DFT results

compound & space group & case & theory & mean distance from the Ga site to its 7 nearest neighbours [Å] \\
\hline
rhombohedral AuGaSSe & R3m, rhombohedral & fixed AuSbSSe cell & PBE+D3(BJ) & 2.664 \\